Calculated properties

[r2SCAN shifted to the HSE06 gap] Ag₂W₂O₇ (space group C2/m): refractive index at long wavelengths = 2.08, electronic permittivity = 4.35, refractive index at 589 nm = 2.18, birefringence at long wavelengths = 0.174, birefringence at 589 nm = 0.216, Abbe number = 14
[r2SCAN shifted to the HSE06 gap] TlBi4F13 (space group I-4): refractive index at long wavelengths = 1.82, electronic permittivity = 3.31, refractive index at 589 nm = 1.85, birefringence at long wavelengths = 0.002, birefringence at 589 nm = 0.002, Abbe number = 38
[r2SCAN+rVV10 shifted to the HSE06 gap] LaAgTeS (space group R3̄m): refractive index at long wavelengths = 2.78, electronic permittivity = 7.72, refractive index at 589 nm = 3.10, birefringence at long wavelengths = 0.004, birefringence at 589 nm = 0.008, onset of direct absorption at 1 per μm = 2.62 eV
[r2SCAN shifted to the HSE06 gap] Ba₂GeF₈ (space group C2/m): refractive index at long wavelengths = 1.50, electronic permittivity = 2.25, refractive index at 589 nm = 1.51, birefringence at long wavelengths = 0.015, birefringence at 589 nm = 0.015, Abbe number = 98
[r2SCAN shifted to the HSE06 gap] Li₅SbS (space group P4/mmm): refractive index at long wavelengths = 2.48, electronic permittivity = 6.14, refractive index at 589 nm = 2.71, birefringence at long wavelengths = 0.029, birefringence at 589 nm = 0.057, onset of direct absorption at 1 per μm = 2.60 eV
[r2SCAN shifted to the HSE06 gap] AgScSe2 (space group Cm): refractive index at long wavelengths = 2.98, electronic permittivity = 8.90, refractive index at 589 nm = 3.51, birefringence at long wavelengths = 0.165, birefringence at 589 nm = 0.227, onset of direct absorption at 1 per μm = 2.21 eV
[r2SCAN shifted to the HSE06 gap] HfTaO₃N (space group P2₁): refractive index at long wavelengths = 2.36, electronic permittivity = 5.56, refractive index at 589 nm = 2.43, birefringence at long wavelengths = 0.095, birefringence at 589 nm = 0.110, Abbe number = 27
[r2SCAN+rVV10 shifted to the HSE06 gap] Ba2N2Se (space group C2/c): refractive index at long wavelengths = 2.55, electronic permittivity = 6.50, refractive index at 589 nm = 2.93, birefringence at long wavelengths = 0.675, birefringence at 589 nm = 1.122, onset of direct absorption at 1 per μm = 1.48 eV
[r2SCAN shifted to the HSE06 gap with spin–orbit coupling] Zn₃AsAt₃ (space group Pm): refractive index at long wavelengths = 2.66, electronic permittivity = 7.08, refractive index at 589 nm = 2.89, birefringence at long wavelengths = 0.049, birefringence at 589 nm = 0.048, onset of direct absorption at 1 per μm = 1.30 eV
[r2SCAN+rVV10 shifted to the HSE06 gap] MnSn₂SbSe₅ (space group Cmc2₁): refractive index at long wavelengths = 4.48, electronic permittivity = 20.1, refractive index at 589 nm = 4.49, birefringence at long wavelengths = 0.108, birefringence at 589 nm = 0.593, onset of direct absorption at 1 per μm = 0.39 eV
[r2SCAN+rVV10 shifted to the HSE06 gap] C₁₀H₄F₄O₂ (space group P1̄): refractive index at long wavelengths = 1.66, electronic permittivity = 2.74, refractive index at 589 nm = 1.68, birefringence at long wavelengths = 0.192, birefringence at 589 nm = 0.214, Abbe number = 33
[r2SCAN+rVV10 shifted to the HSE06 gap] C6H6MnN4S2 (space group P21/c): refractive index at long wavelengths = 1.77, electronic permittivity = 3.13, refractive index at 589 nm = 1.81, birefringence at long wavelengths = 0.245, birefringence at 589 nm = 0.268, Abbe number = 28